Computed values

DFT-PBEsol run on ordered Sn0.4Ge0.2Si0.4 (No. 160), -1% isotropic strain within the (0001) plane finished: strain normal to the (0001) plane = 0.474 %
DFT-PBE run on α-Si3N4, +1.5% isotropic strain within the (0001) plane finished: strain normal to the (0001) plane = -0.771 %
DFT-PBEsol run on SnGe9Si2 (No. 156), -1.2% isotropic strain within the (0001) plane finished: strain normal to the (0001) plane = 0.565 %
DFT-PBE run on MgZnTe2 (P3m1), +1% biaxial strain in the (0001) plane finished: strain normal to the (0001) plane = -0.634 %
DFT-PBEsol run on hafnium tungsten carbide (HfW3C2) (No. 194), +2% isotropic strain within the (0001) plane finished: strain normal to the (0001) plane = -1.896 %
DFT-PBEsol run on ordered Ba0.5Sr0.5TiO3 (No. 160), +1.5% isotropic strain within the (0001) plane finished: strain normal to the (0001) plane = -0.583 %
DFT-PBE run on benitoite-type BaZrSi3O9, -1.5% isotropic strain within the (0001) plane finished: strain normal to the (0001) plane = 1.258 %
DFT-PBE run on wurtzite BeTe (No. 186), -1.5% isotropic strain within the (0001) plane finished: strain normal to the (0001) plane = 0.481 %
r2SCAN+rVV10 run on ordered GaSe0.5S0.5 (No. 187), -2.4% isotropic strain within the (0001) plane finished: strain normal to the (0001) plane = 1.464 %
DFT-PBEsol run on ordered Mg0.25Cd0.5Zn0.25S (No. 156), +1.5% isotropic strain within the (0001) plane finished: strain normal to the (0001) plane = -1.205 %
DFT-PBE run on PbCd5Se6 (P3m1), -1.2% biaxial strain in the (0001) plane finished: strain normal to the (0001) plane = 1.037 %
r2SCAN+D3(BJ) run on PtSeS (No. 156), -1.5% isotropic strain within the (0001) plane finished: strain normal to the (0001) plane = 3.273 %
PBE+D3(BJ) run on zirconium telluride (ZrTe2) (No. 164), +1.5% isotropic strain within the (0001) plane finished: strain normal to the (0001) plane = -0.652 %
DFT-PBE run on vanadium tantalum carbide (VTaC2) (No. 166), -0.5% isotropic strain within the (0001) plane finished: strain normal to the (0001) plane = 0.300 %
DFT (LDA) run on ordered Ge0.625Si0.375 (No. 160), -1.5% isotropic strain within the (0001) plane finished: strain normal to the (0001) plane = 0.625 %
DFT-r2SCAN run on In2Ga2AlP5 (R3m), -3.6% biaxial strain in the (0001) plane finished: strain normal to the (0001) plane = 1.885 %